Calculated properties

- Pt4Zr2HfGe4 in Immm, No. 71, at a pressure of 8 GPa: DFT-PBEsol (remark: doubtful: the average over energy may be far from the value at the Fermi level itself, and can even change the other way) density of states within about 0.4 eV of the Fermi energy 0.335 states/eV per atom